First-principles data

Formula & Symmetry & Method & Remark & Mixing energy relative to Ta3WC4 and Hf3WC4 in the R-3m structure [meV per atom] \\
\hline
C8 Hf3 Ta3 W2 & P2/m & r²SCAN+SOC & doubtful: it includes the strain energy of another functional's geometry & -8.729 \\